DFT results

* BrCl4Cs2GeI (space group I4mm): LDA (remark: doubtful: it includes the strain energy of another functional's geometry) energy of mixing from Cs2GeCl5I and Cs2GeBr5I in the I4mm structure -0.732 meV/atom
* Zn3Al (space group I4/mmm), neutral Zn-on-Al antisite, 32-atom cell, Zn-rich: BEEF-vdW (remark: doubtful: it includes the strain energy of another functional's geometry) defect formation energy 0.09 eV
* ordered MgBr0.5I1.5 (space group Pm), neutral oxygen in an interstitial position, 24-atom cell, from the pure elements: rVV10 defect formation energy -0.88 eV
* A15 V3Ge (space group Pm-3n): BEEF-vdW density of states within about 0.4 eV of the Fermi level 1.302 states/eV per atom
* As3TeY4 (space group P63/mmc), iodine on the tellurium site, 1 in 6: BEEF-vdW (remark: doubtful: it includes the strain energy of another functional's geometry) substitution energy 0.83 eV
* ordered NbW0.5Mo1.5 (space group Cmmm): r2SCAN+SOC density of states within about 0.4 eV of the Fermi level 0.520 states/eV per atom
* Pd3AgCu2 (space group P4/mmm), neutral Cu-on-Pd antisite (8-fold site), 24-atom cell, from the pure elements: HSE06 (remark: doubtful: it includes the strain energy of another functional's geometry) defect formation energy -0.04 eV
* (10-10)-oriented Fe3PW2 surface (space group P63/mmc), 8.2 Å film: r2SCAN mean distance to the nearest neighbour 2.420 Å, distance between the film's outermost nuclei 7.060 Å, shortest distance between two atoms 2.264 Å
* Ga5NP4 (space group Imm2), (100) surface, 7.4 Å film: HSE06@PBE ionization energy 6.06 eV
* ordered Hf0.5Ti0.5MoN (space group Pm), neutral boron in an interstitial position, 24-atom cell: SCAN density of states within about 0.4 eV of the Fermi level 0.445 states/eV per atom
* O4ScY (space group Cm), titanium on the yttrium site, 12.5% Ti: r2SCAN net spin moment of the cell 1 μB, largest spin moment on one atom 0.232 μB
* Na5O6Pu (space group C2/m), neutral sodium vacancy (site 2 of 3), 36-atom cell: PBEsol mean outward shift of the defect site's first shell of neighbours 0.078 Å, largest shift of a host atom 0.265 Å
* Mo3Se8Ta (space group Pm), bismuth on the molybdenum site (site 3 of 3), 1 in 6: r2SCAN+rVV10 density of states within about 0.4 eV of the Fermi level 0.362 states/eV per atom
* B8 AlAs, nitrogen on the arsenic site, 1 in 24: r2SCAN (remark: doubtful) substitution energy -0.07 eV
* (11-20)-oriented BaSnZn surface (space group P63/mmc), 4.6 Å film: HSE06 (remark: doubtful: this k-mesh is coarse for a metal) ionization energy 3.20 eV
* (001)-oriented Mo6NbTa2W3 surface (space group Immm), 20.1 Å film: HSE06 work function 4.63 eV
* Nb2NiS6 (space group C2/m), neutral niobium vacancy, 27-atom cell: r2SCAN+rVV10 mean outward shift of the defect site's first shell of neighbours -0.124 Å, largest shift of a host atom 1.532 Å
* (100)-oriented ordered Ba0.5Ca0.5Te2 surface (space group P4/nbm), 6.9 Å film: PBEsol electron affinity 3.83 eV
* (001)-oriented BIr surface (space group Pnma), 8.1 Å film: PBEsol work function 5.08 eV
* B2 NiMn (space group Pm-3m), Zn substituting for Mn, 12.5% Zn: PBEsol lattice constant a 2.863 Å, mean distance from the doped site to its 8 nearest neighbours 2.497 Å, change in volume per atom -0.644 %
* InMgSc2 (space group C2/m): r2SCAN elastic Debye temperature 367.2 K
* (010)-oriented HOSY surface (space group P21/m), 5.8 Å film: LDA computed band gap 2.48 eV
* TiAg3Zn12 (space group P4/mmm): PET-OMAD-S (machine-learned potential) shear modulus (Hill average) 44.76 GPa, Young's modulus (Hill average) 116.8 GPa, elastic constant C11 173.7 GPa, elastic constant C12 38.95 GPa, elastic constant C13 81.78 GPa, elastic constant C33 148.6 GPa
* TaFeSi (space group Pnma), (100) surface, 12.2 Å film: r2SCAN (remark: doubtful) surface energy 2.99 J/m2
* AsLaPdRhSb, slab cut parallel to the (100) plane, about 9 Å thick (on the ordered crystal's own axes): LDA work function 4.37 eV
* Au2Nb (space group P6/mmm), zinc on the niobium site, 1 in 9: r2SCAN density of states within about 0.4 eV of the Fermi level 0.405 states/eV per atom
* zinc-blende CdTe, niobium on the cadmium site, 25% Nb: MS2 computed widest gap near the Fermi level 0.547 eV, computed gap between filled and empty levels 0.000 eV; vs lab value: undoped CdTe (F-43m): band gap = 1.45 eV (298 K)
* ordered LaPSe0.5S0.5 (space group Pnma): SCAN (remark: doubtful: it includes the strain energy of another functional's geometry) energy of mixing from LaPS and LaPSe in the Pnma structure 17.84 meV/atom
* PtZnIn (space group F-43m), (110) surface, 6.5 Å film: TM computed band gap 0.00 eV
* (101)-oriented CoCuSn4 surface (space group P4/mmm), 14.4 Å film: r2SCAN mean distance to the nearest neighbour 2.657 Å, distance between the film's outermost nuclei 12.81 Å, shortest distance between two atoms 2.541 Å
* BaCa4Sr2 (space group P3m1), neutral barium vacancy, 28-atom cell: r2SCAN largest shift of a host atom 0.038 Å
* Ir2La3PtSn3 (space group P-62m): HSE12s density of states within about 0.2 eV of the Fermi level 0.407 states/eV per atom